Computed values

RhIrSr$_{6}$C$_{6}$P$_{4}$N$_{2}$ [Pm]; PBEsol; calculated band gap 0.22 eV
CaRuCuSi$_{2}$ (calcium ruthenium copper silicide) [I$\bar{4}$m2], (100)-oriented surface, 8.0 Å film; HSE06; calculated band gap 0.00 eV